Q: What does r2SCAN+rVV10 give for amorphous B57Ge43 oxide (remark: a learned potential made the glass)?
A: The ρ is 2.858 g/cm3, the Young's modulus E is 34.340 GPa, the mean number of nearest neighbours around a cation is 3.455, the average distance between bonded atoms is 1.560 Å and the per-atom formation energy is -2.122 eV/atom.

Q: What does r2SCAN+rVV10 give for non-crystalline In–Si–As–Se (14 at.% In, 19 at.% Si, 7 at.% As and 60 at.% Se) (remark: a learned potential made the glass)?
A: The vibrational specific heat (harmonic, T = 500 K) is 0.326 J/(g K) and the vibrational specific heat (harmonic, T = 600 K) is 0.329 J/(g K).

Task: estimate the r2SCAN+rVV10 result for amorphous Sb40Se32Te28 (remark: a learned potential made the glass; this method failed its lab check; its conductivities tend to be low).
Answer: kAF (T = 600 K) 0.168 W/m-K

Task: estimate the HSE06 hybrid DFT result for the Se_Hf defect in non-crystalline HfO (atomic ratio Hf:O = 33.3:66.7) (mean value for the sites sampled) (remark: this method missed its lab check; a learned potential made the glass; only 1 of 5 sites gave a value).
Answer: vertical charge transition level above the VBM, charge 0 to +1 -0.08 eV and unrelaxed charge transition level, energy below E_CBM, 0 → +1 in the 0 geometry 5.63 eV

Task: estimate the r2SCAN+rVV10 result for non-crystalline Sb–Te–Se (25 at.% Sb, 38 at.% Te and 37 at.% Se) (remark: a learned potential made the glass).
Answer: ρ 5.446 g/cm3, Young's modulus E 19.737 GPa, mean coordination number 2.450, average distance between bonded atoms 2.717 Å and per-atom formation energy -0.052 eV/atom

Task: estimate the r2SCAN+rVV10 result for amorphous Ti36Ta26Y20Zr18 oxide (remark: a learned potential made the glass).
Answer: vibrational specific heat (harmonic, T = 100 K) 0.168 J/(g K), vibrational specific heat (harmonic, T = 150 K) 0.262 J/(g K), vibrational specific heat (harmonic, T = 200 K) 0.335 J/(g K), vibrational specific heat (harmonic, T = 250 K) 0.390 J/(g K), vibrational specific heat (harmonic, T = 300 K) 0.430 J/(g K) and vibrational specific heat (harmonic, T = 400 K) 0.482 J/(g K)

Task: estimate the r2SCAN meta-GGA result for amorphous Cu46Zr46Al8 (remark: a learned potential made the glass; this method failed its lab check).
Answer: total thermal conductivity (300 K) 4.89 W/m-K, κel(300 K) 4.29 W/m-K and lattice component of the thermal conductivity at 300 K 0.59 W/m-K

Q: What does r2SCAN with HSE06's shift give for non-crystalline Ge–Sb–Se (7 at.% Ge, 10 at.% Sb and 83 at.% Se) (remark: a learned potential made the glass)?
A: The refractive index at 1550 nm is 2.786.

Task: estimate the r2SCAN+rVV10 result for non-crystalline Si-Ba-Al-O-N (cation ratio Si:Ba:Al = 76:14:10, N/(N+O) = 0.16) (remark: a learned potential made the glass).
Answer: average Born dynamical charge of aluminum 2.70 e, average Born dynamical charge of barium 2.61 e, average Born dynamical charge of nitrogen -2.04 e, average Born dynamical charge of oxygen -1.75 e and average Born dynamical charge of silicon 3.12 e

Q: What does r2SCAN with HSE06's shift give for non-crystalline silicon germanium oxide (Ge/(Si+Ge) = 0.37) (remark: a learned potential made the glass)?
A: The theoretical optical band gap (Tauc) is 5.778 eV and the refractive index at 633 nm is 1.525.

Q: What does HSE06 hybrid DFT give for the Cu_i defect in non-crystalline LaO (atomic ratio La:O = 40:60) (mean value for the sites sampled) (remark: this method failed its lab check; a learned potential made the glass)?
A: The effective electron–electron correlation energy U (charge state +2) is 0.81 eV, the effective electron–electron correlation energy U (charge state +1) is 2.56 eV and the effective electron–electron correlation energy U (charge state 0) is -0.67 eV.

Q: What does r2SCAN+rVV10 give for non-crystalline SiLaOx (Si:La = 76:24) (remark: a learned potential made the glass)?
A: The κ_min (Cahill-Pohl, 300 K) is 0.88 W/m-K, the Cahill-Pohl lower limit to the thermal conductivity at high T is 0.97 W/m-K, the longitudinal acoustic (LA) sound velocity vLA is 4.88 km s⁻¹ and the transverse speed of sound is 2.76 km s⁻¹.